When Ba3SnO (Pm-3m) (on the lattice of Sr3SnO) is calculated with PBEsol (remark: without LO-TO splitting), the highest phonon wavenumber at q = 0 (without LO–TO splitting) is 249 cm-1.
We ran RPA@r²SCAN on CdAgLaAs2 (P3m1, trigonal) and found that its formation enthalpy is -0.7 eV per atom.
When Co2LuLaSi2 (Imma, orthorhombic) (-2.4% axial strain in the [100] direction) is calculated with PET-OMat-S (machine-learned potential), the E_strained − E_unstrained is 1.076 meV per atom and the uniaxial tensile stress (negative in compression) is -2.589 GPa.
We ran r2SCAN on Ga2ZnLa (R-3m, rhombohedral) (in the unit cell of LaAuGa2) and found that its lowest optical-branch frequency at the BZ center (negative for an imaginary mode) is 75.84 cm-1, its phonon contribution to the basal-plane electrical resistivity at 300 K is 31.85 micro-ohm cm, its 300 K lattice-scattering resistivity along c is 38.38 micro-ohm cm, its electron-phonon coupling strength λ is 0.480 and its electronic mean free path at T = 300 K is 6.907 nm.
When HgP2 (I4122) is calculated with optB88-vdW (remark: doubtful: it includes the strain energy of another functional's geometry), the formation enthalpy is 0.1 eV per atom.
We ran PBEsol on Cu2SiS3 (Imm2, orthorhombic) and found that its formation enthalpy is -0.5 eV per atom.
When NbW3C2Si2 (P3m1, trigonal) is calculated with HSE12s+SOC, the calculated E_gap is 0.0 eV.
We ran PET-OMat-S (machine-learned potential) on Ti6CN5 (P-6m2, hexagonal) and found that its bulk modulus B is 249 GPa.
When CsTaF6 (caesium hexafluorotantalate) (Fm-3m, cubic) is calculated with TM, the calculated E_gap is 6.5 eV.
We ran LDA on LiMoTiZr (F-43m, cubic) and found that its density of electronic states g(E) within roughly 0.2 eV on either side of the Fermi level is 0.700 states/eV per atom and its Fermi-surface average of v_F is 3.947 10⁵ m/s.
We ran r2SCAN on ZnSc2Si2 (P4/mbm, tetragonal) and found that its phonon contribution to the basal-plane electrical resistivity at 300 K is 21.73 micro-ohm cm, its 300 K lattice-scattering resistivity along c is 29.18 micro-ohm cm, its electron-phonon coupling strength λ is 0.172 and its electronic mean free path at T = 300 K is 14.34 nm.
When PbSrC4N4S4 (C2, monoclinic) is calculated with HSE06 (remark: without LO-TO splitting), the highest phonon wavenumber at q = 0 (without LO–TO splitting) is 2144 cm-1.